Simulation summary

Within GGA-PBEsol, WCrSi2C4 [P3m1] is found to have a ΔHf of 0.21 eV/atom.